First-principles data

PET-OMat-S (machine-learned potential) run on HfVNb2N4 (No. 10) finished: lowest optical phonon at the zone centre (negative if imaginary) = -183.5 cm⁻¹